DFT results

1. VFeSb (P63/mmc, hexagonal): PBEsol+DMFT highest long-lived on-site d-electron moment in the paramagnetic (PM) phase 0.910 μB, largest instantaneous d-electron local moment 2.127 μB, quasiparticle mass renormalization 1.951
2. (100)-oriented Ag3PTe4 surface (Pmn21, orthorhombic), d_slab = 4.3 Å: PBEsol ionisation energy 4.68 eV
3. MnN4H8Cl2 (C2/m, monoclinic), C-on-N substitution, 1 out of 12: PBEsol+DMFT highest long-lived on-site d-electron moment in the paramagnetic (PM) phase 4.855 μB, largest instantaneous d-electron local moment 4.869 μB
4. (010)-oriented NaO3 surface (Imm2, orthorhombic), d_slab = 16.2 Å: HSE03 work function Φ 5.73 eV
5. Hf6VSb2 (P-62m): PBEsol B_0 122 GPa
6. V6W (P-1, triclinic): PET-OMat-S (machine-learned potential) volume per atom 13.8 A^3/atom
7. CoAl12 (Im-3), (001) surface, 11.1 Å film: LDA work function Φ 4.19 eV
8. (001)-oriented TaPt2 surface (I4/mmm, tetragonal), d_slab = 4.2 Å: LDA work function Φ 5.82 eV